Computed values

[hybrid DFT (HSE06)] amorphous phase of InGaZnO₄ (270 K/ps quench), O vacancy holding one H (charge 0; as H on metal; the missing O was bonded to 2 In, 1 Ga and 1 Zn; nearest metals In at 2.1 Å, Zn at 2.2 Å, In at 2.3 Å, Ga at 3.2 Å and Ga at 3.4 Å) (remark: not checked against measurements; a learned potential made the glass; it may ionize in a larger cell): energy relative to the mean of the two neighbouring charge states (positive if this form is never stable) = 0.98 eV